Calculated properties

2H-PbI2, nanosheet, 1 monolayer | PBE+D3(BJ) | ionization energy: 6.31 eV
Mo2ReS3Se3 (space group No. 8), nanosheet, 1 monolayer | PBE+D3(BJ) (remark: doubtful: the cells may differ in a second way, such as a distortion that only some of them made, so their differences needn't come from the stated change) | mean distance to the closest neighbouring atom: 2.430 angstrom | vertical distance between the top and bottom atoms: 3.452 angstrom | unit-cell parameter a: 3.197 angstrom | cell parameter along the b axis: 16.81 angstrom
TiMoSi4 (space group No. 22) | SevenNet-l3i5 (machine-learned potential) | volume per atom: 14.0 A^3/atom
ZrTi2 (space group P-6m2), (11-20) surface, 7.0 Å film | r2SCAN meta-GGA | work function Φ: 4.25 eV